Simulation summary

RbPd₂S₂ (101) surface (I4/mmm) | DFT (r2SCAN) | work function 4.75 eV
(111) face of diamond strained by −1% with fluorine, hydrogen and NC each on a third of the surface sites | Our DFT code (LDA) (remark: counted from the hydrogen-terminated face) | added surface stress -2.28 N/m
Pb₂BiF₇ (Imm2) | DFT (r2SCAN) | density 8.11 g/cm³ | cohesive energy 3.95 eV/atom
Sc₂Ag (Pnma) | DFT (r2SCAN) | volume 21.7 Å³ per atom
LiMg₆Zn₂ScO₁₀ (C2/m) | hybrid DFT (HSE06) | calculated band gap 5.58 eV
RbHS (P2₁/m), Cl_{S} center | the study of a defect in HSE06 (on r²SCAN+rVV10's structures) | defect's acceptor level by HSE06, above the valence-band top 2.40 eV | defect's deepest level by HSE06, from the nearer band edge 1.92 eV | donor level below the conduction-band bottom, by HSE06 1.92 eV
PrNi₂Si₂ (I4/mmm) | DFT (r2SCAN) | energy of formation -0.80 eV per atom
Sr2Ta3N6 (C2/m), (001) surface | DFT-PBE | surface energy 0.70 J/m²
Pd₁₁Tl₅ (P4/mmm) | DFT (r2SCAN) | volume 17.1 Å³ per atom
BaY2Se4 (Pnma) | hybrid DFT (HSE06) | calculated band gap 2.16 eV
WS2, doped with 10^17 cm⁻³ Ta, grown at 900 °C with anion share 0 | VASP (PBEsol) (remark: an upper limit) | log10 of the compensating charge per cm³ 12
MgMoO₃ (P1̄) | DFT (r2SCAN) | net moment 0.00 μB per atom